Task: estimate the LAK result for a 2D sheet of ordered Hf0.8Zr0.2S2 (+3% uniaxial strain in its plane, at right angles to a shortest lattice vector).
Answer: IP 6.7 eV

Task: estimate the HSE06@PBE result for a sheet of HfSTe (+2.25% biaxial strain in its plane) (remark: doubtful).
Answer: IP 5.8 eV

Q: What does GGA-PBEsol give for a 2D sheet of ordered WS1.5Se0.5 (remark: doubtful)?
A: The IP is 5.7 eV.

Q: What does GGA-PBEsol give for a 2D sheet of SnSe2 (tin(IV) selenide)?
A: The IP is 6.0 eV.

Q: What does GGA-PBE give for a 2D sheet of CdI2 (cadmium(II) iodide)?
A: The IP is 6.4 eV.

Q: What does RPBE give for a sheet of Bi2Sb4Se6Te3?
A: The IP is 5.6 eV.

Q: What does GGA-PBE give for a sheet of ZnCdP2S6 (-1% biaxial strain in its plane)?
A: The IP is 6.2 eV.

Q: What does r²SCAN give for a 2D sheet of GaS (gallium monosulfide) (+6% uniaxial strain in its plane, at right angles to a shortest lattice vector)?
A: The IP is 6.3 eV.

Q: What does PBE0 give for a sheet of WMoTe4?
A: The IP is 5.4 eV.

Task: estimate the GGA-PBEsol result for a 2D sheet of HfSSe.
Answer: IP 5.7 eV

Task: estimate the PBE0@PBE result for a 2D sheet of AlCl3 (aluminum trichloride) (+1% biaxial strain in its plane).
Answer: IP 9.4 eV

Q: What does r²SCAN give for a 2D sheet of Bi2S3 (bismuth trisulfide) (+2% biaxial strain in its plane)?
A: The IP is 6.2 eV.

Task: estimate the GGA-PBE result for a sheet of Pb2SnGeS4 (remark: doubtful).
Answer: IP 3.5 eV

Q: What does HSE06@PBE give for a 2D sheet of GaSe (gallium(II) selenide) (+1% uniaxial strain along a shortest lattice vector)?
A: The IP is 6.2 eV.

Q: What does GGA-PBEsol give for a 2D sheet of ordered AlSe0.5S0.5 (+1.5% biaxial strain in its plane)?
A: The IP is 6.0 eV.

Q: What does GGA-PBE give for a 2D sheet of GeSb2SeTe3 (remark: doubtful)?
A: The IP is 4.4 eV.